DFT results

We ran r²SCAN on an O atom (neighbours Zn at 1.84 Å (which has 4 O), Ga at 1.92 Å (4 O), In at 2.08 Å (5 O); 3.6 Å from the defect) at interstitial H (charge -1; as H on metal; nearest metals Ga at 1.7 Å, In at 2.0 Å, In at 2.4 Å, In at 3.2 Å and Ga at 3.4 Å) in underdense amorphous InGaZnO4 of density 4.75 g/cm³ (remark: such values missed their lab check; a learned potential made the glass; usually not the lowest form at this charge) and found that its ¹⁷O quadrupolar coupling constant C_Q is 3.63 MHz and its quadrupolar asymmetry is 0.15.